{"formula": "free-standing ZrO2 slab (parent phase: polar orthorhombic Pca21, orientation: (111), cation layers: 5)", "case": "polar axis c, with 1 × (O²⁻ added on the positive face and O²⁻ taken off on the negative face) per 46 Å² cell", "xc": "r²SCAN+rVV10", "remark": "not checked against measurements; the k-mesh can miss a band edge", "ionization energy I at the face with positive polarization charge [eV]": 6.18, "ionization potential of the negatively polarized surface [eV]": 5.99, "electron affinity of the positive polar surface [eV]": 2.20, "electron affinity χ of the negatively poled surface [eV]": 2.01, "theoretical bandgap energy (counting any surface states) [eV]": 3.99}
{"formula": "t-HfO2 (110) slab in vacuum (P42/nmc, 6 cation layers)", "case": "indexing cell 3.6 × 3.6 × 5.2 Å, biaxial strain: +3%, adsorbates: none, symmetry: constrained", "xc": "r²SCAN+rVV10", "remark": "the same calculation in HSE06 missed its lab check; keeps its phase only while its symmetry is held; the k-mesh can miss a band edge", "ionization energy from the bulk VBM averaged over both surfaces [eV]": 7.98}